DFT results

SnGe4S4Te (R3m); PET-OMAD-S (machine-learned potential); lowest optical phonon frequency at Γ (imaginary shown as negative): 39.03 cm-1
Ba2SiS4 (P21/m); HSE06; theoretical band gap: 4.1 eV
In5AlP3As3 (P1), Sb incorporated on the P sublattice (site 3 of 3), 1/6 substitution; HSE06 (remark: doubtful: it includes the strain energy of another functional's geometry); energy of substitution: 0.7 eV
Ti2WMoSe8 (Imm2), Sb incorporated on the Se sublattice (site 3 of 4), 1/16 substitution; r2SCAN; DOS within ~0.4 eV of EF: 0.322 states/eV per atom
SrCoRuGe2 (I-4m2), neutral Co vacancy, supercell of 25 atoms; r2SCAN; DOS within ~0.4 eV of EF: 0.528 states/eV per atom
CoPtNiAl3 (P4/mmm), Pd incorporated on the Ni sublattice, 1/8 substitution; MS1; DOS within ~0.4 eV of EF: 0.409 states/eV per atom
Ga7P3As4 (Imm2), neutral As vacancy (site 2 of 4), supercell of 28 atoms; r2SCAN; theoretical maximum bandgap in the neighbourhood of the Fermi energy: 0.265 eV; theoretical HOMO-LUMO gap: 0.000 eV
ordered Hg0.75Zn0.25S (Cm), (010) slab, 10.1 Å thick film; MACE-MPA-0 (machine-learned potential); surface energy σ: 0.2 J/m2
Ca2Zn4InGa3 (P-4m2), Mg substituting for In, 1 in 4; r2SCAN; lattice constant a: 4.193 Å; cell length c: 11.14 Å; average bond length at the dopant site (8 nearest neighbors): 2.782 Å; ΔV_atom/V_atom: -0.170 %
FeCoNi3 (R3m), (11-20) slab, 7.4 Å thick film; LDA (remark: doubtful: it includes the strain energy of another functional's geometry); surface energy σ: 3.4 J/m2
VPtGa (I4mm), (100) slab, 9.7 Å thick film; v2-sregTM; work function φ: 4.4 eV
Mg2NiO3 (P-3m1), (11-20) slab, 4.5 Å thick film; PBEsol+DMFT; largest persistent d-electron local moment in the paramagnet: 1.915 μB; largest unscreened (instantaneous) d-shell local moment: 1.939 μB
ordered InAs0.25Sb0.75 (Pm), neutral Sb vacancy (site 1 of 3), supercell size: 32 atoms, reference: pure elements; r2SCAN+rVV10; formation energy E_f: 2.5 eV
Sc2ZrNiCu2AlGa2 (Amm2); r2SCAN; Ga–neighbour distance averaged over the 12 closest atoms: 2.813 Å
GeSi2C3 (Cm), neutral Ge-on-C antisite (site 1 of 3), 54-atom cell, from the pure elements; r2SCAN+D3(BJ) (remark: doubtful: the cell isn't fully relaxed); formation energy E_f: 1.9 eV
TaNb6C3N4 (Cm); HSE06; DOS within ~0.4 eV of EF: 0.381 states/eV per atom
Zr2Ga (P63/mmc), (10-10) slab, 12.5 Å thick film; HSE12s (remark: doubtful: it includes the strain energy of another functional's geometry); surface energy σ: 2.1 J/m2
TiCrC (R3m); r2SCAN; lattice constant a: 2.975 Å; cell length c: 13.24 Å
Sn2Sb2Se5 (P-3m1), Si substituting for Sb, 1 in 8; r2SCAN+rVV10; lattice constant a: 4.082 Å; cell length c: 16.53 Å; average bond length at the dopant site (6 nearest neighbors): 2.781 Å; ΔV_atom/V_atom: -1.991 %
MgScPt (P-62m); PET-OMat-S (machine-learned potential); elastic tensor component C44: 40.10 GPa; Voigt-Reuss-Hill Poisson ratio ν_VRH: 0.381; polycrystalline longitudinal sound velocity: 4.059 km/s; transverse sound velocity vt of the polycrystalline aggregate: 1.777 km/s; Debye temperature from elastic wave velocities: 223.2 K
SnGe4Si7 (Cm); GFN1-xTB (tight binding); theoretical band gap: 0.3 eV
RuAl2 (I4/mmm), Re incorporated on the Al sublattice, 1/18 substitution; WC (remark: doubtful: it includes the strain energy of another functional's geometry); energy of substitution: 2.1 eV
WSe6ICl6 (P-1), neutral Se vacancy (site 2 of 3), supercell size: 28 atoms, reference: pure elements; HSE06+D3(BJ) (remark: doubtful: it includes the strain energy of another functional's geometry); formation energy E_f: 0.5 eV
Ba2Bi2O2Te3 (C2/m), neutral interstitial Te, supercell size: 27 atoms, reference: pure elements; LDA (remark: doubtful: it includes the strain energy of another functional's geometry); formation energy E_f: 1.4 eV
YRhAu2 (I4/mmm), neutral antisite Au on the Rh sublattice, supercell size: 36 atoms, reference: pure elements; r2SCAN; formation energy E_f: -0.4 eV
SnGe4S2Se3 (R3m), neutral antisite Se on the Sn sublattice, supercell of 40 atoms; HSE06; theoretical maximum bandgap in the neighbourhood of the Fermi energy: 0.201 eV; theoretical HOMO-LUMO gap: 0.000 eV
GeS2 (I-42d), Cd incorporated on the Ge sublattice, 1/10 substitution; PBEsol (remark: doubtful: the moment doesn't fit the electron count, so bands are partly filled on this k-mesh); net spin magnetic moment per cell: 0.946 μB; maximum atom-resolved spin moment: 0.083 μB
kyanite (Al2SiO5), Cu incorporated on the Si sublattice (site 2 of 2), 1/8 substitution; PBEsol (remark: doubtful: the cell isn't fully relaxed); energy of substitution: 10.0 eV
TaAg (Pm-3m); PBEsol; cell volume per atom: 17 A^3/atom
Nb8Sn (I4/mmm), (100) slab, 9.8 Å thick film; HSE12; work function φ: 3.8 eV
V4W5 (C2/m), (010) slab, 6.5 Å thick film; r2SCAN+SOC; DOS within ~0.2 eV of EF: 1.055 states/eV per atom
tavorite-type HFeSO5, neutral S vacancy, supercell of 32 atoms; HSE06 (remark: not the ground state); theoretical maximum bandgap in the neighbourhood of the Fermi energy: 1.336 eV; theoretical HOMO-LUMO gap: 0.266 eV; net spin magnetic moment per cell: 18 μB; maximum atom-resolved spin moment: 4.201 μB